Simulation summary

When Zr2Mo2CrC5 (R3m) is calculated with BEEF-vdW, the magnetic moment per atom is 0.2 μB per atom. When UNiP2 (P4/nmm) is calculated with rMS-RPBEl, the magnetic moment per atom is 0.3 μB per atom. When FeCo8 (I4/mmm) is calculated with HSE06 hybrid DFT, the magnetic moment per atom is 2.0 μB per atom. When BaCu3O4 (Cmmm) is calculated with GGA-PBEsol (remark: doubtful), the magnetic moment per atom is 0.1 μB per atom. We ran HISS on CoCu8 (I4/mmm) and found that its magnetic moment per atom is 0.2 μB per atom. We ran r2SCAN meta-GGA on Mn5Ga2Pb (I-4m2) (remark: not the ground state) and found that its magnetic moment per atom is 0.0 μB per atom. We ran HSE06 hybrid DFT on BaSrCaFeO6 (P4/nmm) and found that its magnetic moment per atom is 0.4 μB per atom. We ran GGA-PBEsol on FePt6Ni (P4/mmm) (+3% (001) biaxial strain) and found that its magnetic moment per atom is 0.2 μB per atom. We ran HSE06 hybrid DFT on VS (P63mc) (↑↑↓↓ spin order) and found that its magnetic moment per atom is 0.0 μB per atom. We ran BEEF-vdW on Co2Ni3Pd3 (P2/m) (+2% uniaxial strain along [010]) and found that its magnetic moment per atom is 0.8 μB per atom. When CoNiAl (I4mm) is calculated with AM05+SOC, the magnetic moment per atom is 0.2 μB per atom. We ran PBEsol+SOC on SrReF6 (R-3) and found that its magnetic moment per atom is 0.4 μB per atom. We ran rMS-RPBEl on Ce2IrGe (P21/m) (in the La2IrGe lattice) and found that its magnetic moment per atom is 0.3 μB per atom. When Cs2LiVI6 (P-3m1) is calculated with optB86b-vdW, the magnetic moment per atom is 0.2 μB per atom. We ran r2SCAN meta-GGA on Co4FePtNi12 (P-1) and found that its magnetic moment per atom is 1.1 μB per atom. We ran r2SCAN meta-GGA on FeIr7 (Fm-3m) (remark: not the ground state) and found that its magnetic moment per atom is 0.6 μB per atom. When Ru3Co (Immm) (in the Fe3Co lattice) is calculated with r2SCAN meta-GGA, the magnetic moment per atom is 0.7 μB per atom. We ran r2SCAN+SOC on CsFeF6 (R-3m) and found that its magnetic moment per atom is 0.4 μB per atom. We ran DFT-LDA on Mo2CoGe (F-43m) and found that its magnetic moment per atom is 0.2 μB per atom. We ran r2SCAN meta-GGA on Mn3Co4Al (Cmmm) and found that its magnetic moment per atom is 1.5 μB per atom. When MgMnRhPt (F-43m) is calculated with DFT-LDA, the magnetic moment per atom is 1.0 μB per atom. We ran SOGGA on IrNi6Au (P4/mmm) and found that its magnetic moment per atom is 0.4 μB per atom. We ran B3PW91 on HgMnF6 (C2/m) and found that its magnetic moment per atom is 0.4 μB per atom. We ran r2SCAN-L on MnSe2 (P-3m1) and found that its magnetic moment per atom is 1.0 μB per atom. Experimentally, MnSe2 (P-3m1) has a saturation moment per atom of 1.3 μB (monolayer, film, approximate, MBE-grown on GaSe-seeded GaAs). When ordered Co3Al0.5Ga0.5Si2 (P6/mmm) is calculated with GGA-PBEsol (remark: doubtful), the magnetic moment per atom is 0.1 μB per atom. We ran rMS-RPBEl on Ti7FeN2 (Fm-3m) (remark: not the ground state) and found that its magnetic moment per atom is 0.2 μB per atom. We ran GGA-PBEsol on an atomically thin sheet of H2CoO2 (parallel (FM) spin order) and found that its magnetic moment per atom is 0.6 μB per atom. When Fe2Mn (C2/m) (under uniaxial strain of +1.5% in the [010] direction) is calculated with GGA-PBEsol, the magnetic moment per atom is 0.0 μB per atom. When Sr3RuO6 (C2/m) (-1.5% uniaxial strain along [100], other dimensions held) is calculated with r2SCAN meta-GGA, the magnetic moment per atom is 0.2 μB per atom. When CaNi3SiGe3O12 (R-3) is calculated with HSE06 hybrid DFT, the magnetic moment per atom is 0.3 μB per atom. When Sr4Cr3O10 (I4/mmm) (+1.6% (001) biaxial strain) is calculated with HSE06 hybrid DFT (remark: not the ground state), the magnetic moment per atom is 0.4 μB per atom. We ran TPSS on Pb2RuTaO6 (P4/mmm) (at 5 GPa) and found that its magnetic moment per atom is 0.1 μB per atom.